crystal	functional	remark	result
glassy Al-Nb-Ta-O (cation ratio Al:Nb:Ta = 79:13:8)	r²SCAN+rVV10	a learned potential made the glass	density 3.924 g/cm³; Young's modulus 131 GPa; mean coordination of the cations 4.74; mean bond length 1.847 Å; formation energy -3.13 eV/atom
amorphous Si71Zr24Y5 oxynitride with 63% N	DFT (r2SCAN)	a learned potential made the glass	static dielectric constant 11.6
glassy hafnium barium oxide (Hf<sub>0.61</sub>Ba<sub>0.39</sub>O<sub>1.61</sub>)	r²SCAN with HSE06's shift	a learned potential made the glass	theoretical Tauc gap 5.36 eV; refractive index at 633 nm 1.933
glassy Te-Se-Sb (32 at.% Se and 30 at.% Sb, balance Te)	r²SCAN with HSE06's shift	a learned potential made the glass	refractive index at 1550 nm 4.172
amorphous Nb62Ti20W11Si7 oxide	r²SCAN with HSE06's shift	a learned potential made the glass	theoretical Tauc gap 4.13 eV
glassy Zr<sub>22.2</sub>Sr<sub>16.5</sub>Sc<sub>2.5</sub>O<sub>47</sub>N<sub>11.8</sub>	r²SCAN+rVV10	a learned potential made the glass	density 4.851 g/cm³; Young's modulus 87.0 GPa; mean coordination of the cations 5.89; mean bond length 2.319 Å; formation energy -3.07 eV/atom
amorphous Hf58Al42 oxynitride with 26% N	r²SCAN with HSE06's shift	a learned potential made the glass	theoretical Tauc gap 4.08 eV; refractive index at 633 nm 2.115
glassy tin zinc tungsten oxide (Sn<sub>0.67</sub>Zn<sub>0.26</sub>W<sub>0.07</sub>O<sub>1.81</sub>)	r²SCAN with HSE06's shift	a learned potential made the glass	theoretical Tauc gap 2.62 eV; refractive index at 633 nm 2.066